Relaxed structures from a DFT study of Mg substituting for Cu at the coincidence interface of Al-terminated θ-CuAl2(001) with TiN(001)

They can include metastable forms and reference structures, such as a clean host or a free molecule. Learned potentials proposed many of the starting structures, and made any amorphous part.

A periodic cell (Al48Cu23MgN32Ti32), relaxed in r2SCAN with the first 28 atoms held:
136
Lattice="6.0007 6.0007 0 -6.0007 6.0007 0 0 0 23.5933" pbc="T T T"
N 0.002 0.001 19.098
Ti 1.493 1.511 19.114
N -2.999 3.001 19.098
N 0.002 3.002 19.076
N 3.002 3.002 19.098
Ti -4.49 4.511 19.114
Ti -1.49 4.492 19.114
Ti 1.511 4.511 19.114
N -2.999 6.002 19.076
N 0.002 6.002 19.098
N 3.002 6.002 19.076
Ti -1.508 7.493 19.114
Ti 1.493 7.511 19.114
Ti 4.493 7.493 19.114
N 0.002 9.002 19.076
Ti -1.49 10.494 19.114
Cu 0.002 0.001 21.013
Cu -2.999 3.001 21.013
Cu 3.002 3.002 21.013
Cu 0.002 6.002 21.013
Al 0.997 2.007 22.212
Al -0.994 3.996 22.212
Al -3.994 5.007 22.212
Al 2.007 5.007 22.212
Al -2.004 6.997 22.212
Al 3.997 6.997 22.212
Al 0.997 8.007 22.212
Al -0.994 9.998 22.212
Al -0.954 2.043 0.986
Al 0.949 3.949 0.977
Al -2.051 5.044 0.979
Al 3.946 5.049 0.972
Al 2.048 6.949 0.978
Al -3.955 6.952 0.973
Al -0.953 8.043 0.977
Al 0.951 9.951 0.981
Cu 2.996 2.996 2.179
Cu -0.001 5.995 2.176
Cu 5.994 5.994 2.175
Cu 2.996 8.992 2.188
Al 0.951 2.034 3.342
Al -3.957 5.042 3.341
Al -2.059 6.941 3.325
Al -0.966 9.957 3.342
Al -0.966 3.955 3.354
Al 2.032 5.028 3.356
Al 3.956 6.953 3.364
Al 0.948 8.034 3.356
Cu 0.002 0.005 4.564
Cu -3 2.999 4.583
Cu -0.018 5.983 4.564
Cu -3.017 8.981 4.564
Al 3.937 5.043 5.649
Al -0.98 8.02 5.625
Al 0.936 9.951 5.62
Al -0.944 2.053 5.717
Al 0.931 3.933 5.697
Al -2.058 5.045 5.705
Al -3.976 6.947 5.707
Al 2.061 6.914 5.653
Cu -3.059 3.08 7.027
Cu -0.072 6.015 7.016
Cu -2.991 8.908 7.022
Cu 0.021 11.933 7.019
Al 0.912 2.047 8.099
Al -0.954 3.929 8.119
Al 1.712 4.697 8.19
Al 4.226 7.233 8.167
Al 1.567 7.385 8.235
Al 4.32 4.577 8.279
Al -1.009 8.038 8.306
Al 0.909 9.946 8.303
Mg -3.03 5.997 8.393
Cu -3.007 3.013 9.614
Cu -5.965 6.017 9.638
Cu -0.044 5.987 9.651
Al -1.428 1.574 10.828
Al 1.576 1.604 10.78
Al 1.573 4.428 10.816
Al -1.522 4.502 10.83
Al -1.614 7.553 10.831
Al -4.46 4.539 10.856
Al 1.452 7.535 10.86
Al -1.541 10.408 10.851
N 1.489 1.494 12.785
N -1.507 4.501 12.777
N 1.486 4.514 12.79
N 4.509 4.516 12.803
N -1.494 7.494 12.799
N 1.5 7.504 12.784
N 4.495 7.504 12.768
N 1.498 10.501 12.785
Ti 0.002 0.017 12.856
Ti -2.995 2.997 12.886
Ti 0.023 3.001 12.865
Ti 2.987 2.995 12.86
Ti -3.009 6.029 12.868
Ti -0.008 5.995 12.853
Ti 3 5.982 12.865
Ti -0.026 9.003 12.876
N -0.001 0.002 14.911
Ti 1.497 1.505 14.905
N -3.002 3.001 14.918
N -0.004 3.001 14.912
N 2.999 3.004 14.922
Ti -1.498 4.503 14.892
Ti 1.498 4.505 14.897
Ti 4.5 4.5 14.9
N -3.002 6 14.907
N -0.001 6.003 14.911
N 2.998 6.004 14.908
Ti -1.501 7.501 14.905
Ti 1.492 7.501 14.886
Ti 4.498 7.5 14.883
N 0 9.002 14.916
Ti 1.496 10.504 14.893
Ti 0.001 0.002 17.018
N 1.498 1.504 17.05
Ti -2.999 3.001 17.012
Ti -0.001 3.001 17.013
Ti 2.999 2.999 17.022
N -4.499 4.504 17.048
N -1.499 4.5 17.047
N 1.501 4.503 17.048
N 4.501 4.5 17.05
Ti -3 6 17.012
Ti -0.001 6 17.018
Ti 3.002 6.001 17.014
N 1.498 7.503 17.047
N 4.499 7.5 17.046
Ti 0.001 9.004 17.014
N -1.503 7.5 17.05
Cu 3.001 3.003 23.396
Cu 0 6 23.394
Cu 5.999 6.001 23.393
Cu 3 8.998 23.4

A periodic cell (Al48Cu24N32Ti32), relaxed in r2SCAN with the first 28 atoms held:
136
Lattice="6.0007 6.0007 0 -6.0007 6.0007 0 0 0 23.5933" pbc="T T T"
N 0.002 0.001 19.098
Ti 1.493 1.511 19.114
N -2.999 3.001 19.098
N 0.002 3.002 19.076
N 3.002 3.002 19.098
Ti -4.49 4.511 19.114
Ti -1.49 4.492 19.114
Ti 1.511 4.511 19.114
N -2.999 6.002 19.076
N 0.002 6.002 19.098
N 3.002 6.002 19.076
Ti -1.508 7.493 19.114
Ti 1.493 7.511 19.114
Ti 4.493 7.493 19.114
N 0.002 9.002 19.076
Ti -1.49 10.494 19.114
Cu 0.002 0.001 21.013
Cu -2.999 3.001 21.013
Cu 3.002 3.002 21.013
Cu 0.002 6.002 21.013
Al 0.997 2.007 22.212
Al -0.994 3.996 22.212
Al -3.994 5.007 22.212
Al 2.007 5.007 22.212
Al -2.004 6.997 22.212
Al 3.997 6.997 22.212
Al 0.997 8.007 22.212
Al -0.994 9.998 22.212
Al -0.936 2.035 1.002
Al 0.969 3.942 0.997
Al -2.037 5.043 1.002
Al 3.968 5.04 1.009
Al -3.942 6.956 0.996
Al 2.061 6.955 0.985
Al -0.936 8.038 0.997
Al 0.97 9.95 1.01
Cu -2.976 2.989 2.205
Cu -5.975 5.991 2.212
Cu 0.025 5.989 2.189
Cu -2.976 8.987 2.213
Al 1.008 2.006 3.409
Al -0.921 3.942 3.377
Al -3.937 5.031 3.4
Al 2.081 5.025 3.364
Al -2.019 6.948 3.383
Al 3.989 6.938 3.381
Al 0.982 8.031 3.378
Al -0.948 9.971 3.403
Cu -2.97 2.982 4.595
Cu -5.965 5.998 4.626
Cu 0.038 5.989 4.567
Cu -2.975 8.982 4.623
Al -0.937 2.036 5.736
Al 1.005 3.98 5.724
Al -2.026 5.055 5.74
Al -0.91 8.061 5.717
Al 0.956 9.941 5.747
Al 4.012 4.996 5.832
Al 2.107 6.914 5.776
Al -3.919 6.953 5.873
Cu 0.079 5.99 6.976
Cu 3.037 8.952 6.997
Cu -5.953 6.047 7.087
Cu -3.017 8.976 7.113
Al 0.551 2.514 7.954
Al -1.648 7.149 8.129
Al -1.241 4.275 8.231
Al -4.113 4.714 8.16
Al 2.084 5.046 8.16
Al 3.964 6.926 8.158
Al 1.035 7.976 8.151
Al -0.938 9.949 8.158
Cu -3.893 6.99 8.595
Cu 5.976 5.982 9.629
Cu 2.984 8.976 9.619
Cu 0.004 6.027 9.66
Al 4.35 4.466 10.749
Al -1.486 1.529 10.808
Al 1.435 1.685 10.788
Al 1.525 4.445 10.785
Al -1.613 4.598 10.836
Al 1.537 7.463 10.827
Al -1.659 7.585 10.764
Al 1.452 10.462 10.826
N 1.473 1.494 12.771
Ti 2.987 3.01 12.83
N -1.516 4.502 12.775
N 1.472 4.525 12.786
N 4.495 4.512 12.762
Ti -0.02 6.015 12.836
Ti 5.981 6.001 12.829
N -1.51 7.501 12.77
N 1.488 7.508 12.771
N 4.481 7.51 12.764
N 1.483 10.501 12.767
Ti 0.005 3.014 12.852
Ti -3.022 6.034 12.854
Ti 2.995 5.975 12.858
Ti -0.051 9.005 12.856
Ti 2.987 9.002 12.874
Ti 1.487 1.505 14.889
N -0.012 3.004 14.901
N 2.989 3.005 14.905
Ti -1.509 4.506 14.882
Ti 1.486 4.509 14.895
Ti 4.489 4.505 14.891
N -3.011 6.002 14.898
N -0.01 6.007 14.898
N 2.989 6.008 14.902
N 5.991 6.005 14.896
Ti -1.514 7.502 14.889
Ti 1.487 7.502 14.878
Ti 4.489 7.505 14.879
N -0.009 9.004 14.896
N 2.989 9.005 14.909
Ti 1.49 10.507 14.875
N 1.495 1.504 17.043
Ti 0.001 3 17.008
Ti 2.998 3.001 17.019
N -4.503 4.505 17.041
N -1.501 4.502 17.043
N 1.499 4.504 17.044
N 4.498 4.501 17.043
Ti -3.004 6.004 17.008
Ti -0.004 6.004 17.017
Ti 3.001 5.998 17.008
Ti 5.998 6.002 17.015
N -1.506 7.502 17.043
N 1.494 7.505 17.042
N 4.496 7.5 17.042
Ti -0.006 9.006 17.007
Ti 2.996 9.002 17.009
Cu -2.992 3.002 23.41
Cu -5.994 5.995 23.412
Cu 0.005 5.995 23.403
Cu -2.989 9.001 23.412

A periodic cell (Al48Cu23MgN32Ti32), relaxed in r2SCAN with the first 28 atoms held:
136
Lattice="6.0007 6.0007 0 -6.0007 6.0007 0 0 0 23.5933" pbc="T T T"
N 0.002 0.001 19.098
Ti 1.493 1.511 19.114
N -2.999 3.001 19.098
N 0.002 3.002 19.076
N 3.002 3.002 19.098
Ti -4.49 4.511 19.114
Ti -1.49 4.492 19.114
Ti 1.511 4.511 19.114
N -2.999 6.002 19.076
N 0.002 6.002 19.098
N 3.002 6.002 19.076
Ti -1.508 7.493 19.114
Ti 1.493 7.511 19.114
Ti 4.493 7.493 19.114
N 0.002 9.002 19.076
Ti -1.49 10.494 19.114
Cu 0.002 0.001 21.013
Cu -2.999 3.001 21.013
Cu 3.002 3.002 21.013
Cu 0.002 6.002 21.013
Al 0.997 2.007 22.212
Al -0.994 3.996 22.212
Al -3.994 5.007 22.212
Al 2.007 5.007 22.212
Al -2.004 6.997 22.212
Al 3.997 6.997 22.212
Al 0.997 8.007 22.212
Al -0.994 9.998 22.212
Al -0.954 2.044 1.001
Al 0.951 3.953 0.991
Al -2.047 5.044 1.001
Al 3.953 5.048 0.992
Al -3.953 6.959 0.991
Al 2.047 6.962 1
Al -0.95 8.045 0.992
Al 0.954 9.955 1
Cu -3 3.002 2.216
Cu 3.001 3.001 2.192
Cu -6 6 2.192
Cu 0.001 6 2.193
Al 0.961 2.034 3.37
Al -0.959 3.965 3.39
Al -3.961 5.041 3.387
Al 2.035 5.036 3.372
Al -2.038 6.962 3.369
Al 3.959 6.959 3.384
Al 0.958 8.037 3.387
Al -0.962 9.968 3.373
Cu -0.001 0.001 4.581
Cu 2.999 2.998 4.573
Cu -0.001 6.002 4.582
Cu 2.998 9 4.618
Al -0.963 2.047 5.789
Al 0.945 3.955 5.772
Al -2.046 5.034 5.787
Al 3.952 5.046 5.773
Al -3.956 6.95 5.774
Al 2.045 6.963 5.789
Al -0.95 8.048 5.774
Al 0.959 9.958 5.789
Cu -3.002 3.001 7.041
Cu 2.997 2.999 6.966
Cu -0.003 6.003 6.992
Cu 5.997 6.001 6.992
Al 0.825 2.038 8.043
Al 2.031 5.168 8.044
Al -2.045 6.825 8.04
Al -0.833 9.967 8.047
Al 3.967 6.963 8.146
Al 0.964 8.026 8.147
Al -0.969 3.978 8.15
Al -3.98 5.033 8.15
Mg 2.995 2.995 9.387
Cu -0.008 5.998 9.543
Cu 5.991 6 9.542
Cu 2.991 8.997 9.572
Al -1.474 1.537 10.79
Al 1.428 1.476 10.823
Al -1.558 4.546 10.787
Al 1.456 4.547 10.823
Al 4.535 4.544 10.823
Al -1.473 7.445 10.825
Al 1.521 7.47 10.791
Al 1.449 10.457 10.788
N 1.485 1.493 12.779
Ti 2.995 2.999 12.808
N -1.51 4.497 12.758
N 1.486 4.509 12.778
N 4.502 4.508 12.779
N -1.501 7.493 12.78
N 1.496 7.504 12.76
N 4.489 7.505 12.759
N 1.496 10.5 12.758
Ti -0.012 3.004 12.858
Ti -3.011 5.997 12.857
Ti -0.007 6 12.87
Ti 2.997 6.004 12.858
Ti 5.994 6 12.871
Ti -0.004 8.999 12.857
Ti 2.995 9.002 12.871
Ti 1.499 1.505 14.89
N -0.005 3 14.903
N 2.996 3.001 14.888
Ti -1.505 4.501 14.884
Ti 1.499 4.498 14.889
Ti 4.491 4.496 14.888
N -3.005 6 14.902
N -0.004 6.001 14.91
N 2.996 6.001 14.903
N 5.997 6.001 14.91
Ti -1.509 7.504 14.888
Ti 1.495 7.5 14.885
Ti 4.495 7.501 14.884
N -0.004 9.001 14.903
N 2.996 9.002 14.908
Ti 1.495 10.502 14.884
Ti -0.001 0 17.013
N 1.497 1.503 17.044
Ti 0.001 3 17.008
Ti 3 3 17.017
N -4.5 4.503 17.044
N -1.5 4.5 17.044
N 1.501 4.502 17.043
N 4.5 4.499 17.044
Ti -3 6.001 17.008
Ti -0.002 6.001 17.014
Ti 3 6 17.008
N -1.503 7.5 17.043
N 1.497 7.504 17.044
N 4.497 7.5 17.044
Ti 0 9.002 17.008
Ti 2.999 9.001 17.01
Cu 0.001 0.001 23.404
Cu -3 3.003 23.414
Cu 3.001 3.003 23.405
Cu 0 6.001 23.405

A slab (Al48Cu23MgN32Ti32), relaxed in r2SCAN with the first 28 atoms held:
136
Lattice="6.0007 6.0007 0 -6.0007 6.0007 0 0 0 34.26" pbc="T T F"
N 0.001 3.001 12.831
N -2.999 6.002 12.831
N 3.002 6.001 12.831
N 0.001 9.002 12.831
N 0.001 0.001 12.852
Ti 1.492 1.51 12.868
N -2.999 3.001 12.852
N 3.002 3.001 12.852
Ti -4.491 4.51 12.868
Ti -1.49 4.492 12.868
Ti 1.51 4.51 12.868
N 0.001 6.001 12.852
Ti -1.508 7.493 12.868
Ti 1.492 7.511 12.868
Ti 4.493 7.492 12.868
Ti -1.49 10.493 12.868
Cu 0.001 0.001 14.768
Cu -2.999 3.001 14.768
Cu 3.002 3.001 14.768
Cu 0.001 6.001 14.768
Al 0.996 2.006 15.966
Al -0.994 3.996 15.966
Al -3.994 5.006 15.966
Al 2.007 5.006 15.966
Al -2.004 6.997 15.966
Al 3.997 6.996 15.966
Al 0.996 8.007 15.966
Al -0.994 9.997 15.966
N -1.499 1.501 6.492
N 1.502 1.501 6.494
N -4.499 4.501 6.492
N -1.498 4.501 6.493
N 1.502 4.501 6.493
N 4.502 4.501 6.494
N -1.499 7.502 6.492
N 1.502 7.502 6.493
Ti 0.002 0.001 6.656
Ti -2.999 3.001 6.655
Ti 0.002 3.001 6.654
Ti 3.002 3.001 6.656
Ti -2.999 6.001 6.654
Ti 0.001 6.002 6.655
Ti 3.002 6.002 6.654
Ti 0.002 9.002 6.654
N 0.002 0.001 8.643
N -2.999 3.001 8.643
N 0.001 3.001 8.631
N 3.002 3.001 8.643
N -2.999 6.001 8.631
N 0.001 6.001 8.644
N 3.002 6.001 8.631
N 0.001 9.002 8.631
Ti -1.5 1.501 8.662
Ti 1.501 1.502 8.662
Ti -4.498 4.501 8.662
Ti -1.498 4.5 8.661
Ti 1.502 4.503 8.662
Ti -1.499 7.5 8.662
Ti 1.502 7.502 8.661
Ti -1.499 10.501 8.662
Ti 0.001 3.001 10.745
Ti -2.999 6.001 10.745
Ti 3.002 6.002 10.745
Ti 0.001 9.002 10.745
Ti 0.002 0.001 10.751
N -1.5 1.499 10.803
N 1.5 1.503 10.803
Ti -2.999 3.001 10.753
Ti 3.002 3.001 10.752
N -4.498 4.503 10.803
N -1.497 4.5 10.802
N 1.503 4.503 10.803
Ti 0.001 6.001 10.753
N -1.501 7.5 10.803
N 1.5 7.503 10.802
N -1.497 10.5 10.803
Cu 0.002 0.001 17.171
Cu -2.999 3.001 17.163
Cu 3.002 3.001 17.188
Cu 0.002 6.002 17.172
Al -0.95 2.045 18.347
Al -2.043 5.046 18.344
Al 2.046 6.957 18.344
Al 0.952 9.958 18.347
Al 0.953 3.954 18.358
Al 3.956 5.046 18.359
Al -3.953 6.957 18.36
Al -0.951 8.049 18.358
Cu -2.999 3.001 19.545
Cu 0.001 0.001 19.569
Cu 3.001 3.001 19.596
Cu 0.001 6.002 19.566
Al -0.951 3.963 20.728
Al -3.962 5.045 20.725
Al 3.964 6.958 20.725
Al 0.953 8.041 20.728
Al 0.962 2.041 20.763
Al 2.039 5.037 20.758
Al -2.038 6.966 20.758
Al -0.96 9.963 20.764
Cu -3 3.001 21.909
Cu 0.001 0.001 21.959
Cu 3.001 3.001 21.996
Cu 0.001 6.002 21.954
Al -0.909 2.064 23.11
Al -2.063 5.092 23.105
Al 2.063 6.912 23.105
Al 0.91 9.939 23.11
Al 1.001 3.979 23.198
Al 3.98 4.997 23.202
Al -3.979 7.007 23.203
Al -1 8.025 23.198
Cu -3 3.002 24.229
Cu 0.001 0.001 24.361
Cu 0 6.002 24.353
Cu 3 3.002 24.472
Al -0.92 3.923 25.414
Al -3.918 5.079 25.413
Al 3.919 6.925 25.413
Al 0.921 8.08 25.415
Al 1.035 2.018 25.643
Al 2.022 4.979 25.627
Al -2.022 7.025 25.628
Al -1.034 9.984 25.642
Cu -3 3.001 26.581
Cu 0 0 26.814
Cu 0 6.002 26.804
Al -1.142 1.98 27.772
Al 0.654 3.882 27.819
Al -1.963 4.844 27.782
Al 3.868 5.367 27.828
Al -3.869 6.636 27.829
Al 1.964 7.161 27.783
Al -0.654 8.122 27.82
Al 1.143 10.023 27.772
Mg 3 3.001 28.985

A slab (Al48Cu23MgN32Ti32), relaxed in r2SCAN with the first 28 atoms held:
136
Lattice="6.0007 6.0007 0 -6.0007 6.0007 0 0 0 34.26" pbc="T T F"
N 0.001 3.001 12.831
N -2.999 6.002 12.831
N 3.002 6.001 12.831
N 0.001 9.002 12.831
N 0.001 0.001 12.852
Ti 1.492 1.51 12.868
N -2.999 3.001 12.852
N 3.002 3.001 12.852
Ti -4.491 4.51 12.868
Ti -1.49 4.492 12.868
Ti 1.51 4.51 12.868
N 0.001 6.001 12.852
Ti -1.508 7.493 12.868
Ti 1.492 7.511 12.868
Ti 4.493 7.492 12.868
Ti -1.49 10.493 12.868
Cu 0.001 0.001 14.768
Cu -2.999 3.001 14.768
Cu 3.002 3.001 14.768
Cu 0.001 6.001 14.768
Al 0.996 2.006 15.966
Al -0.994 3.996 15.966
Al -3.994 5.006 15.966
Al 2.007 5.006 15.966
Al -2.004 6.997 15.966
Al 3.997 6.996 15.966
Al 0.996 8.007 15.966
Al -0.994 9.997 15.966
N -1.499 1.501 6.492
N 1.501 1.501 6.494
N -4.5 4.501 6.492
N -1.499 4.501 6.493
N 1.501 4.501 6.492
N 4.502 4.501 6.494
N -1.499 7.502 6.492
N 1.501 7.502 6.493
Ti 0.001 0.001 6.655
Ti -2.999 3.001 6.655
Ti 0.001 3.001 6.654
Ti 3.001 3.001 6.655
Ti -2.999 6.001 6.654
Ti 0.001 6.001 6.655
Ti 3.001 6.002 6.654
Ti 0.001 9.002 6.654
N 0.001 0.001 8.643
N -2.999 3.001 8.643
N 0.001 3.001 8.63
N 3.001 3.001 8.643
N -2.999 6.001 8.631
N 0.001 6.001 8.643
N 3.001 6.002 8.631
N 0.001 9.002 8.63
Ti -1.5 1.5 8.662
Ti 1.501 1.502 8.662
Ti -4.499 4.502 8.662
Ti -1.499 4.501 8.661
Ti 1.502 4.502 8.662
Ti 4.501 4.5 8.662
Ti -1.5 7.501 8.662
Ti 1.501 7.502 8.661
Ti 0.001 3.001 10.745
Ti -2.999 6.001 10.745
Ti 3.001 6.002 10.745
Ti 0.002 9.002 10.745
Ti 0.001 0.001 10.751
N 1.5 1.503 10.803
Ti -2.999 3.001 10.753
Ti 3.001 3.001 10.751
N -4.498 4.503 10.803
N -1.497 4.5 10.802
N 1.503 4.503 10.803
Ti 0.001 6.001 10.753
N -1.501 7.5 10.803
N 1.5 7.503 10.802
N 4.5 7.5 10.802
N -1.497 10.5 10.803
Cu 0.002 0.001 17.172
Cu -2.999 3.001 17.161
Cu 3.001 3.001 17.189
Cu 0.001 6.002 17.173
Al -0.951 2.045 18.342
Al -2.045 5.047 18.34
Al 2.047 6.956 18.34
Al 0.953 9.958 18.342
Al 0.955 3.953 18.363
Al 3.953 5.043 18.361
Al -3.951 6.96 18.361
Al -0.953 8.051 18.363
Cu -2.999 3.001 19.546
Cu 0.001 0.001 19.565
Cu 3.001 3.001 19.608
Cu 0.001 6.002 19.563
Al -0.948 3.961 20.717
Al -3.958 5.05 20.714
Al 3.959 6.954 20.714
Al 0.95 8.043 20.717
Al 0.971 2.04 20.767
Al 2.038 5.03 20.767
Al -2.037 6.974 20.767
Al -0.969 9.963 20.768
Cu 0.001 0.001 21.947
Cu -3 3.002 21.906
Cu 0 6.002 21.946
Cu 3.001 3.002 22.033
Al -0.913 2.065 23.093
Al -2.064 5.09 23.089
Al 2.064 6.915 23.089
Al 0.913 9.939 23.093
Al 1.002 3.974 23.205
Al 3.976 4.996 23.206
Al -3.976 7.009 23.206
Al -1.002 8.03 23.205
Cu -3 3.002 24.234
Cu 0 0.002 24.335
Cu 0 6.002 24.333
Cu 3.001 3.002 24.569
Al -0.942 3.938 25.401
Al -3.93 5.06 25.399
Al 3.93 6.945 25.399
Al 0.942 8.067 25.401
Al 0.943 2.015 25.611
Al 2.015 5.061 25.607
Al -2.016 6.944 25.607
Al -0.944 9.99 25.611
Cu -3.001 3.002 26.594
Cu 0 0.002 26.782
Cu -0.001 6.003 26.779
Mg 3 3.002 27.42
Al -1.121 2.001 27.765
Al 0.54 3.945 27.834
Al -1.997 4.876 27.772
Al 3.941 5.466 27.838
Al -3.941 6.539 27.838
Al 1.996 7.128 27.772
Al -0.54 8.061 27.834
Al 1.121 10.004 27.766
